First-principles data

Mg3Cd3Se2Te4 (P3m1, #156), (0001) plane strained biaxially by +1%, remaining dimensions unchanged by PBEsol+D3(BJ) → calculated VBM–CBM gap 0.8 eV